With Boltzmann equation in r2SCAN, we obtain for Al₂Y₄O [I4/mmm, No. 139] a mean width of the phonons, as a share of their frequency, at 600 K by the Boltzmann equation in r2SCAN of 15.90 %.
With Boltzmann equation in r2SCAN, we obtain for orthorhombic strontium cerium oxide a mean width of the phonons, as a share of their frequency, at 600 K by the Boltzmann equation in r2SCAN of 12.20 %.
With Boltzmann equation in r2SCAN, we obtain for CsNa₂Be₆B₅O₁₅ [C2, No. 5] (temperature: 600) a mean width of the phonons, as a share of their frequency, at 600 K by the Boltzmann equation in r2SCAN of 10.67 %.
Calculations on GaInAg₂S₄ [I4̄, No. 82] (temperature: 600) with Boltzmann equation in r2SCAN yield a mean width of the phonons, as a share of their frequency, at 600 K by the Boltzmann equation in r2SCAN of 9.35 %.